Task: estimate the r²SCAN result for the (001) surface of La2RhAu in P21/m.
Answer: work function 2.30 eV

Q: What does r²SCAN give for a (100)-oriented cubic Laves phase CaPd₂ surface?
A: The work function is 3.43 eV.

Q: What does r²SCAN give for a (111)-oriented In₆Mg₂Sn surface in #2?
A: The work function is 3.88 eV.

Q: What does r2SCAN+rVV10 give for a (201̄)-oriented Ba₃Ge₂N₂ surface in #11?
A: The work function is 2.57 eV.